Compound	Space group	System	Theory	Remark	Result
CaZnO2	Pnma	(001) slab, 16.0 Å thick film	r2SCAN+D3(BJ)-ATM	-	ionization energy 6.16 eV
Sr4PbS5	I4/mmm	(100) slab, 6.3 Å thick film	hybrid DFT (HSE06)	-	computed band gap 0.64 eV
Bi2Sb4S4Te5	-	Sn substituting for Bi (next to 2 S and 4 Te) in a sheet, 1 in 4	hybrid DFT (HSE06)	-	computed widest gap near the Fermi level 0.601 eV; computed gap between filled and empty levels 0.117 eV; largest spin moment on one atom 0.144 μB
Ca2Hf3O8	C2/m	(100) slab, 10.5 Å thick film	OFR2	-	electron affinity 0.52 eV
BaCaZn	P4/nmm	-	DFT (r2SCAN)	-	density of states within about 0.4 eV of the Fermi level 0.894 states/eV per atom
Mn2Fe4PdNi5	P2/m	substitutional Co impurity at the Mn site, substitution level 1/4	DFT (r2SCAN)	-	density of states within about 0.4 eV of the Fermi level 0.569 states/eV per atom; spin polarisation near the Fermi level -48.53 %; net spin moment of the cell 45.02 μB; largest spin moment on one atom 3.768 μB
CaAg2Zn2	I4/mmm	(100) surface, 6.3 Å film	DFT (PBEsol)	-	surface energy 0.93 J/m²
antiperovskite Cr3GaN	-	-	mBEEF	-	density of states within about 0.4 eV of the Fermi level 0.856 states/eV per atom
CrOCl	Pmmn	-	rev-vdW-DF2	-	largest spin moment on one atom 2.832 μB
LaGe3	R-3m	-	DFT (PBEsol)	-	formation energy -0.56 eV per atom
Nb4NiAs	P4/mcc	neutral As vacancy, 24-atom cell	DFT (PBEsol)	-	density of states within about 0.4 eV of the Fermi level 1.023 states/eV per atom
ordered Sn0.75Ge0.25O2	Immm	neutral Ge antisite on the Sn site (site 1 of 2), supercell size: 24 atoms, reference: pure elements	SevenNet-0+D3(BJ) (machine-learned potential)	-	formation energy 0.50 eV
Ag6Al	R-3	-	DFT (LDA)	-	lowest optical phonon at the zone centre (negative if imaginary) 89.44 cm⁻¹
ordered Ba0.5Ca0.5Au	P4/mmm	substitutional Sr impurity at the Ca site, substitution level 1/8	HISS	-	density of states within about 0.4 eV of the Fermi level 0.564 states/eV per atom
HT-TiPtGe	Pnma	-	DFT (PBEsol)	-	formation energy -0.86 eV per atom
In2GaAl2B3P8	P222	-	MACE-MPA-0 (machine-learned potential)	-	longitudinal speed of sound in a polycrystal 6.094 km/s; transverse speed of sound in a polycrystal 3.196 km/s; elastic Debye temperature 403.8 K
V2W	I4/mmm	substitutional Cr impurity at the vanadium site, substitution level 1/18	GAM	-	density of states within about 0.4 eV of the Fermi level 1.176 states/eV per atom
MgLaSn	P31m	-	optB88-vdW	-	density of states within about 0.4 eV of the Fermi level 0.748 states/eV per atom
SrAg3Ga2	C2/m	(100) slab, 14.8 Å thick film	DFT (PBEsol)	-	computed band gap 0.00 eV
HfMnIr2Co2Al2	P-4m2	substitutional Ga impurity at the Al site (8-fold site), substitution level 1/8	PBEsol+DMFT	-	largest lasting moment of a d shell in the paramagnet 3.481 μB; largest instantaneous moment of a d shell 3.659 μB
LuInO3	Pnma	(100) slab, 11.4 Å thick film	hybrid DFT (HSE06)	-	surface energy 1.34 J/m²
CrTiHfN3	P3m1	neutral Hf vacancy, periodic cell with 24 atoms	hybrid DFT (HSE06)	not the ground state	density of states within about 0.4 eV of the Fermi level 0.176 states/eV per atom; spin polarisation near the Fermi level -14.84 %; largest spin moment on one atom 2.594 μB
Li2MnBr2Cl2	Pmm2	-	DFT (PBEsol)	-	volume 21.0 Å³ per atom
PdZrAs2	P4/nmm	(100) slab, 5.8 Å thick film	MGGAC	-	work function 4.65 eV